DFT results

oxygen vacancy (V_O) close to the interface between amorphous Al2O3 and amorphous In3GaZn2O8, 0.6 Å into the amorphous In3GaZn2O8 from interface 2, total charge 0, reaction: the O vacancy + H2 → 2 H on its cations by r²SCAN+rVV10 (remark: one path at one site in one model; the products have a lower arrangement; not checked against measurements) → EFS − E(site⁰) − E(H2, gas) -0.04 eV
regular network Ga-O bond near the interface of a-InGaZn4O7 with an a-Al2O3 overlayer, 0.3 Å into the amorphous InGaZn4O7 from interface 1, total charge 0, reaction: Ga-O + H2 → Ga-H + H-O by r2SCAN (remark: one path at one site in one model; an end point may not be fully relaxed; the products have a lower arrangement; not checked against measurements) → EFS − E(site⁰) − E(H2, gas) 1.80 eV
regular Al-O bond near the interface of amorphous Al2O3 on β-Ga2O3(-201), 1.7 Å into the amorphous Al2O3 from interface 1, total charge 0, reaction: among the atoms of Al-O + H2, a step that breaks Al-O and forms Al-H by r2SCAN (remark: one path at one site in one model; an end point may not be fully relaxed; not checked against measurements) → EFS − E(site⁰) − E(H2, gas) 2.16 eV
an O vacancy near the interface of amorphous Al2O3 on amorphous InGa3Zn2O8, 0.4 Å into the amorphous Al2O3 from interface 2, total charge 0, reaction: among the atoms of the O vacancy + H2, a step that breaks Ga-H, Zn-O, Zn-O, O-Al and O-H and forms Ga-H, Zn-O, Zn-O, O-Al, Al-H, Al-O and Al-H by r2SCAN (remark: one path at one site in one model; not checked against measurements) → EFS − E(site⁰) − E(H2, gas) -0.12 eV
a regular Al-O bond near the interface of amorphous Al2O3 on amorphous InGaZnO4, 0.8 Å into the amorphous Al2O3 from interface 2, total charge 0, reaction: Al-O + H2 → Al-H + H-O by HISS (remark: one path at one site in one model; the end is hardly a minimum; not checked against measurements) → EFS − E(site⁰) − E(H2, gas) 1.36 eV
regular network Si-O bond near the interface of a-SiO2 with an a-HfO2 overlayer, 1.3 Å into the amorphous SiO2 from interface 1, total charge 0, reaction: Si-O + H2 → Si-H + H-O by r2SCAN (remark: one path at one site in one model; the products have a lower arrangement; not checked against measurements) → EFS − E(site⁰) − E(H2, gas) 3.02 eV
regular network Ga-O bond near the interface of a-InGa3Zn2O8 with an a-HfO2 overlayer, 1.6 Å into the amorphous InGa3Zn2O8 from interface 2, total charge 0, reaction: among the atoms of Ga-O + H2, a step that breaks Ga-O, In-O, In-O, Hf-O, Hf-H and H-H and forms In-H, O-Hf and O-H by HSE06 (remark: one path at one site in one model; the products have a lower arrangement; not checked against measurements) → EFS − E(site⁰) − E(H2, gas) 1.75 eV
normal In-O bond near the interface of amorphous Al2O3 on bixbyite In2O3(001), 0.3 Å into the amorphous Al2O3 from interface 1, total charge 0, reaction: In-O + H2 → In-H + H-O by RPBE (remark: one path at one site in one model; the bonds that change differ from those named; the products have a lower arrangement; not checked against measurements) → EFS − E(site⁰) − E(H2, gas) 1.02 eV